First-principles data

crystal  symmetry  functional  calculated smallest direct gap [eV]  median energy of the optical transitions [eV]
Hf₂O₈SnZr  P4̄2m, tetragonal  hybrid DFT (HSE06)  5.759  10.37